Calculated properties

Calculations on Ta2VMn (P4/mmm, tetragonal) with r2SCAN yield a ΔHf of -0.06 eV/atom. With PBEsol, we obtain for LaAg2AlPb (I4mm, tetragonal) (SL with (m, n) = (3, 3)) a DOS within ~0.4 eV of EF of 0.475 states/eV per atom. Calculations on AlB2 (P6/mmm, hexagonal) with r2SCAN yield a DOS within ~0.4 eV of EF of 0.117 states/eV per atom. Calculations on HfZrTiRuN4 (P2/m) (1 + 1 superlattice) with PBEsol yield a DOS within ~0.4 eV of EF of 0.593 states/eV per atom. With vdW-DF3-opt2, we obtain for a two-dimensional crystal of SiP (2L, parallel, top-layer P over bottom-layer Si) an ionization potential of 5.63 eV. Calculations on MgCdY6Al4 (P4/mmm) (2 + 2 superlattice) with r2SCAN+SOC yield a DOS within ~0.4 eV of EF of 0.514 states/eV per atom. With optPBE-vdW, we obtain for MoSi2-type Au2Al (I4/mmm, tetragonal) a DOS within ~0.4 eV of EF of 0.242 states/eV per atom, a Hill shear modulus of 21.32 GPa, a Young's modulus E in the Hill approximation of 60.44 GPa, a single-crystal elastic constant C11 of 134.8 GPa, a single-crystal elastic constant C12 of 107.7 GPa and a single-crystal elastic constant C13 of 113.9 GPa. With LDA, we obtain for NiCo3Al2 (P4/mmm) (remark: doubtful: it includes the strain energy of another functional's geometry) a ΔHf of -0.37 eV/atom. Calculations on Hf2OsIn3 (P6_3/mmc, hexagonal) with HISS yield an atomic volume of 19.6 Å3/atom. Calculations on KRbBr2F2 (Cmmm, orthorhombic) (SL with (m, n) = (1, 1)) with TM (remark: doubtful: it includes the strain energy of another functional's geometry) yield a ΔHf of -1.94 eV/atom. Calculations on BaCaZrPbO6 (C2/m, monoclinic) (SL with (m, n) = (2, 2)) with HSE06 yield a crystallographic density Dx of 6.657 g/cm^3, an average distance from each atom to its closest neighbor of 2.165 Å, a lattice parameter a of 10.12 Å, a b of 5.903 Å, a cell length c of 10.12 Å and a lattice parameter β (conventional cell) of 109.2 degrees. With HSE06+BSE, we obtain for LuScH2Br4 (P-6m2, hexagonal) (SL with (m, n) = (1, 1)) (remark: doubtful) an electron–hole binding energy of the lowest direct excitonic state of 0.630 eV, a lowest optically allowed excitonic transition energy of 3.153 eV and a refractive index at λ = 589 nm from the Bethe–Salpeter equation of 2.405. Calculations on Y2SnGe (C2/m, monoclinic) (SL with (m, n) = (4, 4)) with PET-MAD-S 1.6 (machine-learned potential) yield a ΔHf of -0.91 eV/atom. Calculations on MgFePdPt (Pmmm, orthorhombic) (SL with (m, n) = (1, 1)) with PET-OMat-S (machine-learned potential) yield a ΔHf of -0.42 eV/atom. With r2SCAN, we obtain for WIr2Pt2 (P4/n, tetragonal) (SL with (m, n) = (2, 2)) a DOS within ~0.4 eV of EF of 0.816 states/eV per atom. Calculations on Cu2AlFeS4 (I-4, tetragonal) with N12-SX yield a net magnetization of 0.62 μB per atom.